According to r2SCAN+D3(BJ), La4TiPS2 (P2/m) (remark: doubtful: it includes the strain energy of another functional's geometry) has an energy of formation of -1.4 eV/atom. According to AM05, CuZnAlSe3 (Cm) has an energy of formation of -0.5 eV/atom.